Formula, Space group, System, lab value, Theory, Remark, Result
AsB2N, "P-6m2, hexagonal", -, -, rev-vdW-DF2, doubtful, E_form 0.6 eV per atom
S5SeSn3, -, two-dimensional (2D) nanosheet, -, MS2, doubtful, electron affinity χ 4.9 eV
O7P2Si, "P63/m, hexagonal", -, -, HSE06@PBE, -, theoretical electronic band gap 8.1 eV
D022 TaAl3, I4/mmm, -, "formation enthalpy = -0.247 eV/atom (298 K, Knudsen effusion mass spectrometry)", rev-vdW-DF2, doubtful: it includes the strain energy of another functional's geometry, E_form -0.3 eV per atom
MoSe2, -, two-dimensional (2D) nanosheet, -, Stillinger-Weber (force field), without LO-TO splitting, highest Γ-point phonon frequency 403 cm^-1
NiPd2PtSi4, "Pm, monoclinic", under 6 GPa, -, DFT (PBE), -, "near-Fermi-level density of states (DOS, window half-width ≈ 0.2 eV) 0.251 states/eV per atom"
CrKO4Y, "Pbcm, orthorhombic", -, -, r2SCAN meta-GGA, -, total magnetic moment per atom 0.0 Bohr magnetons per atom
ordered In0.25Ga0.75P0.5Sb0.5, "Pm, monoclinic", -, -, MACE-MPA-0 (machine-learned potential), -, E_form -0.2 eV per atom
Ga3AlO6, Cm, +0.75% uniaxial strain along [001], -, DFT (PBEsol), -, electron effective mass 0.25 m_0
Ti2Sn2S7Se, P3m1, -, -, PBE+D3(BJ), -, a 3.541 Å; c lattice constant 23.17 Å; density 4.202 g/cc
CuGaOSe, P3m1, -, -, MACE-MPA-0 (machine-learned potential), -, average volume per atom 17 Å3/atom
ordered ScGe0.5Si0.5, "Amm2, orthorhombic", (001)-plane biaxial strain: -0.5%, -, DFT (PBE), -, average volume per atom 19 Å3/atom